Cd5STe4 (I-4m2), (100) surface, 6.8 Å film; HLE16; CBM depth below vacuum 4.6 eV
Mn3Nb2Ta (110) (P4/mmm), thickness t = 6.4 Å; r2SCAN meta-GGA; WF 4.5 eV